We ran LDA on ZnMg<sub>2</sub>CdS<sub>4</sub> in P3m1, trigonal (P3m1 ordering, 10% unlike pairs) (remark: doubtful: it includes the strain energy of another functional's geometry) and found that its energy relative to the P3m1 ordering with 20% unlike pairs is 0.908 meV per atom.
We ran MACE-MPA-0 (machine-learned potential) on Zr2ScCo3 in Immm and found that its lowest zone-center optical phonon frequency (negative if imaginary) is 79.05 1/cm.
We ran MACE-MPA-0 (machine-learned potential) on La<sub>2</sub>AsTe in P6<sub>3</sub>/mmc, hexagonal and found that its c<sub>44</sub> is 41.46 GPa, its isotropic Poisson ratio (VRH) is 0.266, its speed of sound (longitudinal, polycrystalline) is 3.918 km s⁻¹, its transverse sound velocity v<sub>t</sub> of the polycrystalline aggregate is 2.212 km s⁻¹ and its Debye temperature Θ<sub>D</sub> from the average sound velocity is 230.3 K.
When WMo4Ni in P3m1 is calculated with PBEsol, the density of states within about 0.2 eV of the Fermi energy is 1.018 states/eV per atom.